Simulation summary

Compound & Symmetry & System & Method & Remark & Density of states within about 0.2 eV of the Fermi energy [states/eV per atom] \\
\hline
rhombohedral PtPdGe₂Si₂ & R3̄m, rhombohedral & - & DFT (r2SCAN) & - & 0.325 \\
tetragonal Ba₂Ga₃Al₄Ge & P4̄m2, tetragonal & - & optB88-vdW & - & 0.230 \\
B2 CoSi & - & - & rSCAN & doubtful: the average over energy may be far from the value at the Fermi level itself, and can even change the other way & 0.527 \\
tetragonal Ta₄Pt₅ & I4/mmm, tetragonal & with the lattice vectors of Ta₄Co₅ & optB86b-vdW & - & 0.776 \\